DFT results

Crystal, Space group, Theory, Density ρ [g cm⁻³], Energy above the lowest-energy combination of other phases [meV atom⁻¹], Cohesive energy Ec [eV atom⁻¹]
NaZnAl2N3, No. 31, r2SCAN meta-GGA, 3.70, 110, 4.32